r²SCAN+rVV10 gives the reaction P-O + H2O → P-OH + H-O of one molecule with one P-O bond in PSG with a cation fraction P/(P + Si) of 1/9 (model Si32P4O74) (at one 1.56 Å bond picked for a low transition state, with the attacked P bonded to 4 O, and the leaving O to 1 P and 1 Si at an angle of 153° to the bond, with the molecule beside it, before it reacts) (remark: the glass is a bond-switching model) a q_Bader(attacked P) of 3.78 e, a Bader charge on the leaving O atom of -1.61 e, a net Bader charge on the reacting molecule's O of -1.29 e and a Bader charge of the transferred hydrogen of 0.65 e.
LDA gives monoclinic (P21/c) Hf0.5Zr0.5O2 with Ca on 3.12% of the cation sites and compensating vacancies on 1.56% of the O sites (clamped to the polar phase's (001) plane at -3% biaxial strain, in its own lowest orientation, one quasi-random Zr16Hf15CaO63 cell) (remark: not checked against measurements) a minimum pseudocubic lattice parameter of 4.851 Å, an intermediate-length cell edge in the pseudocubic setting of 5.043 Å and a maximum pseudocubic lattice parameter of 5.365 Å.
transition-state theory on optB88-vdW//r²SCAN+rVV10 gives the reaction Si(nPr)(OMe)3 → C6H15O3Si* + H* (by C-H scission; Si(nPr)(OMe)3 = trimethoxy(propyl)silane) on bare C54-TiSi2(001) (1.57 nm² cell, gas at 10 Pa) (remark: r2SCAN+rVV10 missed its lab check on sticking probabilities; a lower, reacted state exists; includes a rearrangement of the surface; the slab has a lower form; with estimated vibrations) an Ea(from adsorbed state, 250 °C) in the Arrhenius rate law of 1.16 eV and a log10 k_fwd (k_fwd in s⁻¹, adsorbed reactant) at 250 °C of 0.8.
ωB97M-V/SMD//B3LYP-D4 gives the solution reaction HF + Zr(OH)3(OZrF(OH)2) → ZrF2(OH)2 + Zr(OH)4 (solvent: water) (undissociated species, c = 1 mol/L, pure H2O as implicit solvent only) (remark: checked against only a few measurements; the continuum hydrates HF too weakly) a ΔrG(25 °C) of -47.7 kJ mol⁻¹ and an electronic energy change of the reaction of -23.4 kJ mol⁻¹.
transition-state theory on optB88-vdW//r²SCAN+rVV10 predicts that the reaction O-H* + HfCp(NMe2)3 → O-Hf(C5H5)(NMe2)2* + HNMe2 (HfCp(NMe2)3 = (cyclopentadienyl)tris(dimethylamido)hafnium) at a full inhibitor layer of hexanethiol (bound by HexSH + OH* → C6H13S* + H2O; 4.2 per nm²), less one molecule per cell, on amorphous HfO2 with 6.7×10¹⁴ OH/cm² (in-plane cell area 1.19 nm², pressure of the gas 10 Pa) (remark: not checked against measurements; a surface atom is drawn up, over an unknown barrier; an unconfirmed saddle; one patch of a glass that a learned potential made; with estimated vibrations) has a log10 k_fwd (k_fwd in s⁻¹, adsorbed reactant) at 250 °C of -8.3.
transition-state theory on rev-vdW-DF2//r²SCAN+rVV10 gives the reaction O-H* + HfCl4 → O-HfCl3* + HCl at a full inhibitor layer of trimethoxy(propyl)silane (bound by Si(nPr)(OMe)3 + H* → SiC5H13O2* + CH4O; 2.8 per nm²), less one molecule per cell, on amorphous SiO2 with 4.1 OH per nm² (1.45 nm² cell, gas at 10 Pa) (remark: not checked against measurements; an unconfirmed saddle; one patch of a glass that a learned potential made; the separated products may be too high; the slab has a lower form; with estimated vibrations) a log10 of the site-normalized net reaction rate in s⁻¹ at 150 °C, with competing channels neglected of 4.2, a log10 of the site-normalized net reaction rate in s⁻¹ at 250 °C, with competing channels neglected of 4.1 and a log10 of the site-normalized net reaction rate in s⁻¹ at 350 °C, with competing channels neglected of 4.0.
r²SCAN predicts that an interstitial F atom in a stack of amorphous SiO2 between two Mo(110) electrodes, with 1.8 excess O atoms per nm² (N = 8.9×10¹³ cm⁻², 1.7 Å from the electrode's outermost plane at interface 1) (remark: one site in one model; includes a wider rearrangement of the stack; only its sign was checked against measurements) has a ΔSBH for electrons (positive = increase in effective work function) of 0.02 eV.
LDA gives Pca21-phase HfO2 doped with 6.25% La and 3.12% Ce (cation-site basis) and containing 1.56% compensating O vacancies (O-site basis) (zero stress, single Hf29La2CeO63 SQS, homogeneous polarization switching via Pbcm, O ions crossing the cation planes) (remark: the same calculation in r2SCAN+rVV10 missed its lab check; real films switch at far lower fields) an Ec,int from the path's maximum slope, forward direction of 18.0 MV/cm and a homogeneous-switching coercive field from the path's steepest slope, backward of 17.7 MV/cm.
PBE0-D3(BJ) gives gaseous LaCl2(OEt) a dipole moment of 4.69 D, a highest occupied molecular orbital (HOMO) energy of -8.09 eV, a theoretical H-L gap of 6.11 eV, a vibrational zero-point energy of 186.8 kJ mol⁻¹, a S°(298 K) of 430 J/(mol K) and a harmonic frequency of the strongest IR band of 1158 cm^-1.
rev-vdW-DF2 predicts that the reaction of adsorbed cyclo[C(CHC)CH(O)CHCHCHCH] with adsorbed O to adsorbed cyclo[C(CHC)CH(O)CCHCHCH] and OH on Ru(10-15) has a dTS(C-H), breaking bond of 1.71 Å, a forming H-O bond distance at the TS of 1.08 Å, a ν_imag of the transition state (magnitude, slab frozen) of 308 cm^-1, a q_Bader(ads) at the TS of -2.12 e and a ΔE_ZPE‡ for the forward reaction of -0.15 eV.
r²SCAN+rVV10 gives TiCl4 on the AlN(0001) surface with 3/4 ML OH and 1/4 ML H2O on the top Al atoms (molecular adsorption, coverage 1.00 nm⁻²) (remark: not checked against measurements; the slab has an unscreened polarization field; the surface is metastable, as it has a lower form; a bond of the surface opens) an energy of adsorption, negative when adsorption is favorable of -0.50 eV.
ωB97X-D3(BJ) gives gaseous CF3C≡CF⁻ (doublet, anion of: tetrafluoropropyne) a R_C–F of 1.379 Å, a smallest carbon-carbon bond distance of 1.291 Å and a maximum C-C bond length of 1.454 Å.